First-principles data

Calculations on the initial uptake of (cyclopentadienyl)trimethoxohafnium with no inhibitor on clean TiN(100) vs. a-SiO$_{2}$ with 4.1 OH/nm² (gas-phase precursor at a pressure of 10 Pa) with transition-state theory on rev-vdW-DF2//r2SCAN+rVV10 (no better than guessing on published processes) (remark: this method missed its lab check on sticking probabilities; first steps on ideal surfaces, not a film's selectivity; one patch of a glass that a learned potential made; the slab has a lower form; this approach missed its lab check on selectivity; uptake on TiN(100) may be too high) yield a decades of uptake selectivity, TiN(100) over SiO$_{2}$, at 150 °C of 0.0 and a decades of uptake selectivity, TiN(100) over SiO$_{2}$, at 250 °C of 0.3. With DD-r2SCAN, we obtain for an As$_{\mathrm{O}}$ center in monoclinic hafnium oxide in P2$_{1}$/c (O site in a shell of 4 Hf, mean radius 2.20 Å, charge states +5 and +4 with net moments of 0 μB and 1 μB respectively, the +5 state being metastable) (remark: it has rearranged away from the named sites; one charge is never the lowest (negative U); an unsure charge correction) a (+5/+4) transition level above the valence band of 1.89 eV and a (+5/+4) transition level below the conduction band of 4.69 eV. Calculations on the Ag–Au pair (neutral atoms, isolated) (lowest electronic state found, classical scattering, repulsive part of the potential, vs. center-of-mass energy) with scalar-relativistic MP2 (remark: not checked against measurements) yield a diffusion cross section at 100 eV of 5.60 Å² and a diffusion cross section at 300 eV of 3.67 Å². With LAK on r2SCAN geometries, we obtain for an H atom (of a hydroxyl; nearest O at 0.981 and 1.95 Å; its O has Ga at 1.88 Å (which has 4 O), Zn at 2.04 Å (4 O)) at interstitial H (charge +1; as a hydroxyl; nearest metals Ga at 2.3 Å, Zn at 2.4 Å, Ga at 2.7 Å, Zn at 2.9 Å and Ga at 3.6 Å) in amorphous indium gallium zinc oxide with an atomic ratio of In:Ga:Zn = 1:1:2 (remark: such values missed their lab check, which had only other elements; a learned potential made the glass) a ²H QCC (C_Q) of 0.246 MHz and an EFG asymmetry parameter η of 0.13.